1. amorphous In-Ga mixed oxide with a molar In-to-Ga ratio of 1:1, metal with a share of the trapped electrons at an O vacancy holding one H (charge -1; with two electrons trapped on metals): r2SCAN (remark: such values missed their lab check, which had only other elements; a learned potential made the glass; some sites may ionize in a larger cell; some sites aren't minima in HSE06; some sites include a lasting rearrangement of the glass; most sites are probably less stable than at charge +1) size of the quadrupole coupling C_Q of ¹¹⁵In (mean over the 13 sites where it's bonded to 4 O) 294 MHz, size of the quadrupole coupling C_Q of ¹¹⁵In (mean over the 8 sites where it's bonded to 5 O) 238 MHz
2. LaAlO₃ (amorphous), reaction La-O + HCl → La-Cl + H-O of one molecule with one La-O bond, one typical site with d(La–O) = 2.43 Å, CN(attacked La) = 8 O, CN(leaving O) = 4 La, ∠La–O–La = 103°, 105° and 110° to this bond: r2SCAN+rVV10 (remark: this method missed its lab check on reaction energies; a learned potential made the glass; other bonds change too; the search is unsure in glasses with a metal; the molecule falls apart with no barrier; the attacked bond doesn't fully break; includes a lasting rearrangement of the glass) free energy of reaction (each gas at 1 bar, 25 °C) 0.28 eV, free energy of reaction (each gas at 1 bar, 400 °C) 0.90 eV, free energy of reaction (each gas at 1 bar, 900 °C) 1.71 eV
3. Ga_Si near the SiO₂/GaN polar-face interfaces, amorphous SiO₂ on GaN(0001̄) (N face), interface no. 2, 2.0 Å from the interface into the SiO₂, nearest neighbours 1 N + 3 O: HSE06 (remark: one site in one model; involves a charge at which the stack's own anions bond to each other; this method missed its lab check) effective correlation energy U (charge 0) 0.70 eV
4. clean Al(111), surface Al atom (bonded to 9 Al, and to Cl and Ta of the adsorbate; 0.2 Å above the adsorbate-free surface's top heavy atom) beside intact adsorbed TaCl5, surface concentration Γ = 0.91 nm⁻²: r2SCAN ΔSCF on r2SCAN+rVV10 geometries (remark: its lab check passed, but had no case like this) core-level Al 2p3/2 binding energy (from the Fermi level, calibrated to one measured line) 72.72 eV, core-level Al 2p3/2 binding-energy shift (relative to the substrate's own line) 0.07 eV, initial-state part of the Al 2p3/2 shift (relative to the substrate's own line) 0.02 eV, final-state (screening) part of the Al 2p3/2 shift (relative to the substrate's own line) 0.05 eV
5. shorted FeCAP made of (111)-oriented Pca21 ZrO₂ and Ru(0001) electrodes, 6 cation planes thick, hcp Ru strained to fit the film, abrupt single-domain model, polarization counted from cubic fluorite, with 1/2 F added for each outermost cation at its top interface, polarized away from the top interface, at the interface that the polarization points away from: r2SCAN+rVV10 (remark: not checked against measurements) greatest height of the film's O beyond its outermost cations 2.20 Å
6. alpha-Al₂O₃, Ir interstitial, charge -2, spin 1/2, about C1 symmetry, nucleus: Ir with 4 Al at 2.21 to 2.53 Å and 4 O at 2.28 to 2.51 Å, part of the defect and with the most spin: PBEsol on HSE06 geometries (remark: transition-metal guests' couplings missed their lab check; a lower, rearranged state exists; the orbital term is left out, and may be large; the isotropic part lacks core polarization) axial ¹⁹³Ir hyperfine coupling b (A∥ = a + 2b) 12.8 MHz
7. gaseous VCl3I, name: trichloroiodovanadium: binary-encounter-Bethe (BEB) theory on Hartree-Fock orbitals with an ωB97M-V threshold (remark: not checked against measurements; its ionization threshold is unsure) total electron-impact ionization cross section at 10 eV 0.0166 Å², total electron-impact ionization cross section at 12 eV 0.400 Å², total electron-impact ionization cross section at 15 eV 2.12 Å²
8. individual platinum atom adsorbed on the (111) surface of iridium under an equibiaxial compressive strain of 3%: RPBE (remark: not checked against measurements) hopping diffusion barrier in the easiest direction 0.247 eV
9. (101) face of alpha-cristobalite SiO₂ carrying 4.9 hydroxyls per square nanometre as single silanols, surface O atom (bonded to H and Si, and to Ni of the adsorbate; 0.4 Å below the adsorbate-free surface's top heavy atom) beside the adsorbed product of the step O-H* + Ni(iPr-amd)2 → O-Ni(iPr-amd)* + HiPr-amd (iPr-amd = N,N'-diisopropylacetamidinato), surface concentration Γ = 0.61 nm⁻²: r2SCAN on r2SCAN+rVV10 geometries (remark: the product may have lower forms) Bader charge of O (ground state) -1.44 e, Bader charge of O (with the core hole, counting its charge) -0.88 e
10. amorphous phase of In-Ga-Zn-O with 3:2:1 cation stoichiometry, Zn atom (bonded to 4 O; 2.98 Å from the defect) at an O vacancy holding one H (charge +1; as H on metal; the missing O was bonded to 1 In, 2 Ga and 1 Zn; nearest metals Ga at 1.8 Å, In at 2.0 Å, Ga at 2.6 Å, Zn at 3.1 Å and Ga at 3.2 Å): r2SCAN (remark: such values missed their lab check; a learned potential made the glass) quadrupole coupling C_Q of ⁶⁷Zn 38.8 MHz, field-gradient asymmetry η 0.44
11. reaction [AsO₂(H₃SiO₄)(OH)]⁻ + H₄SiO₄ ⇌ [AsO₂(H₃SiO₄)₂]⁻ + H₂O in aqueous solution, ligand, in any protonation state: silicate: r2SCAN-D4/SMD//B3LYP-D4 with 12 explicit outer waters (remark: not checked against measurements, and ωB97M-V/SMD's mean absolute error on binding constants is 2.5 log units) log10 of the equilibrium constant at 25 °C -4.8
12. Rh-on-Rh(211) thermal ALD (RhCp(CO)2 → O₂ → H₂), doses: 10 Pa for 2 s then 100 Pa for 10 s then 100 Pa for 10 s, with 5 s purges: a mean-field microkinetic model on RPBE//rev-vdW-DF2 (worse than guessing on published processes) (remark: this model missed its lab check; every site acts as a step edge in the model; the precursor already loosens a ligand as it lands; the model has no sink for the precursor's carbon, so any that stays limits growth; saturation is unsure, as dense layers rebuild the surface; no growth of Rh; that may be false, as this functional puts deposition too far uphill) net Rh growth per cycle (100 °C) 0.11 atoms/nm²
13. one Nb atom on free-standing monolayer 1H-MoS2 with three empty S columns about one ring: RPBE on r2SCAN+rVV10 geometries (remark: the same calculation in r2SCAN+rVV10 missed its lab check) binding energy (at its deepest site, against the free atom, positive if bound) 6.53 eV, energy relative to the free atom (at the transition state for passing through) -4.01 eV, energy relative to an adatom on the pristine sheet (at its deepest site) -4.38 eV, energy relative to an adatom on the pristine sheet (at the transition state for passing through) -1.85 eV
14. RuSi in Pm3̄m, Nbᵢ diffusion: optB86b-vdW on r2SCAN geometries (remark: not checked against measurements) energy of the true interstitial above the lowest form, where it takes a host atom's site 1.65 eV
15. gas-phase protolysis NbCp(CO)4 + HCOOH → Nb(HCOO)(CO)4 + CpH: ωB97X-D3(BJ) Nb-C distance (reacting bond in the first reactant) 2.38 Å, Nb-C Mayer bond order (reacting bond in the first reactant) 1.92, Hirshfeld charge on the Nb in the first reactant 0.33 e, H-O distance (reacting bond in the second reactant) 0.97 Å, H-O Mayer bond order (reacting bond in the second reactant) 0.95
16. AlN, Be atom occupying an Al lattice site paired with a Sc atom occupying an Al lattice site, +1 charge state, S = 1, near-C1 symmetry: DD-PBE0 on HSE06 geometries net spin on all the Al atoms 0.01 electrons, net spin on all the Be atoms 0.01 electrons, net spin on all the N atoms 1.92 electrons, net spin on all the Sc atoms 0.06 electrons
17. unfunctionalized RuAl(110), ordered monolayer of the alcohol C18H38O (R-OH → RO* + ½ H2, R = octadecyl), 5.32 molecules per square nanometre, with 2 in the computational cell: optB88-vdW on rev-vdW-DF2 geometries (remark: not checked against measurements; r2SCAN+rVV10's magnetism here may be an artefact; noisy by about 0.05 eV) work function of the uncoated surface 4.91 eV
18. Ta2N in P-3m1, free-standing 2.94 nm thick (0001) film, 18 atomic layers, both faces Ta-terminated and cut 1.26 Å above the next N layer: PBEsol on rescaled r2SCAN geometries (remark: this method missed its lab check on elements' work functions) work function 4.99 eV
19. amorphous Ga-Zn mixed oxide with a molar Ga-to-Zn ratio of 1:5, O atom (bonded to 1 Ga and 2 Zn; 3.44 Å from the defect) at interstitial H (charge -1; as a hydroxyl; nearest metals Zn at 2.4 Å, Ga at 2.4 Å, Zn at 2.5 Å, Zn at 2.7 Å and Zn at 2.7 Å): LAK on r2SCAN geometries (remark: such values missed their lab check; a learned potential made the glass; metals trap two of the electrons, and in HSE06 such forms are almost never as stable as charge +1; includes a lasting rearrangement of the glass) quadrupole coupling C_Q of ¹⁷O 3.50 MHz
20. BN in P6₃mc, hexagonal wurtzite: r2SCAN Bader charge of B (on the site beside 4 N) 2.25 e, Bader charge of N (on the site beside 4 B) -2.25 e
21. (100) surface of HfF₄ with one extra HfF₄ unit, reaction Hf* + 4 F* + 3 Si(CH3)3(OCH3)(g) → HfF(OCH3)3(g) + 3 SiF(CH3)3(g) at the added Hf atom (originally bonded to 6 F), 1.52 nm² supercell: rev-vdW-DF2//r2SCAN+rVV10 (remark: r2SCAN+rVV10 missed its lab check on which materials etch) overall reaction energy per atom removed 1.11 eV
22. amorphous In-Zn oxide (In:Zn = 2:1), In atom (bonded to 5 O at 2.05 to 2.40 Å), defect-free, quenched sample 5: LAK on r2SCAN geometries (remark: such values missed their lab check, which had only other elements; a learned potential made the glass) quadrupole coupling C_Q of ¹¹⁵In 371 MHz
23. β-Si3N4(0001) with 6.0 NH2 and 6.0 NH per nm², reaction N-Zr(C5H5)(NMe2)2* + NH3 + NH3 → N-Zr(C5H5)(NH2)(NMe2)* + HNMe2 + NH3 (co-reactant's ligand exchange; following N-H* + ZrCp(NMe2)3 → N-Zr(C5H5)(NMe2)2* + HNMe2; the grafted Zr is bonded to one NH of the surface), 1.50 nm² cell: rev-vdW-DF2//r2SCAN+rVV10 (remark: r2SCAN+rVV10 missed its lab check on barriers) activation barrier (from the adsorbed state) 0.69 eV, transition-state energy (relative to the separated reactants) 0.12 eV, reverse barrier (from the adsorbed products) 0.41 eV, overall barrier (largest rise from any state to a later one, desorption included) 0.80 eV
24. Mo₂C in Pbcn, Clᵢ diffusion: PBEsol on rescaled r2SCAN geometries (remark: not checked against measurements; the lowest interstitial has a host atom off its site, which may take a high barrier to reach; in the undisturbed crystal it would dissolve less, bind to vacancies more strongly and perhaps move faster; the small cell strains the saddle, raising its energy; reaching this path from the most stable site may cost more) migration barrier for diffusion along [001] (without zero-point energy) 0.67 eV, migration barrier for diffusion along [001] (with zero-point energy from r2SCAN) 0.66 eV
25. Sb5 cluster adsorbed on clean InP(110), unreacted with the surface: rev-vdW-DF2 (remark: the same calculation in r2SCAN+rVV10 missed its lab check; the flat form isn't level) energy of the heaped or upright form less the flat-lying form -0.11 eV
26. EtSH adsorbed on bare TiC(100), coverage 0.82 per nm², intact: r2SCAN+rVV10 (remark: this method missed its lab check; at best metastable, as a reacted form is lower in r2SCAN+rVV10) adsorption energy (negative if bound) -0.83 eV
27. clean Mo(110), Cl atom (bonded to 3 Mo of the surface; one of 3 alike) of reacted NbCl5 (split into Cl2Nb (on Mo) and 3 × Cl (on Mo)), surface concentration Γ = 0.89 nm⁻²: PBEsol ΔSCF on r2SCAN+rVV10 geometries (remark: not checked against measurements; other products may be lower) core-level Cl 2p3/2 binding-energy shift (relative to Cl bonded to Nb in gaseous NbCl5, a mean over 5 such atoms, after adding the adsorbate-free surface's work function) -1.63 eV
28. hydroxylated anatase TiO2(001), with 4.7 terminal OH per nm², surface Ti atom (bonded to 6 O; 1.5 Å below the adsorbate-free surface's top heavy atom) beside intact adsorbed SiH2Cl2, coverage 0.78 per nm²: r2SCAN on r2SCAN+rVV10 geometries (remark: the real surface's full reconstruction is left out; partly dissociated, with a bond stretched by over 18%) Bader charge of Ti (ground state) 2.34 e, Bader charge of Ti (with the core hole, counting its charge) 2.14 e
29. GaP, Pd atom occupying a Ga lattice site, total spin moment of 1 μB in the -2 charge state and 0 μB in the -3 charge state: HISS (remark: such barriers missed their lab check, and real ones can be far lower) classical capture barrier from the configuration-coordinate curves (electron capture at charge -2) 0.00 eV, Marcus capture barrier (electron capture at charge -2) 0.00 eV
30. wz-AlN with Y on 25% of all cation sites, added plane by plane to adjacent (0001) layers, stress: 0, cell: Al₃₆Y₁₂N₄₈, polarization switching: homogeneous, path: via layered hexagonal: HSE06 on r2SCAN+rVV10 geometries (remark: not checked against measurements) switching barrier 293.9 meV per formula unit
31. SiF3 adsorbed on Si-terminated ZrSi2(021) (axes c < a < b): RPBE//rev-vdW-DF2 (remark: the same calculation in rev-vdW-DF2 missed its lab check) formation energy (against HF(g), SiH4(g) and H2(g)) -3.81 eV
32. amorphous phase of In-Ga-Zn-O with 1:1:2 cation stoichiometry, O atom (bonded to 1 In, 1 Ga and 1 Zn at 1.96 to 2.06 Å), quenched, defect-free, sample ID 8: LAK on r2SCAN geometries (remark: such values missed their lab check; a learned potential made the glass) quadrupole coupling C_Q of ¹⁷O -3.38 MHz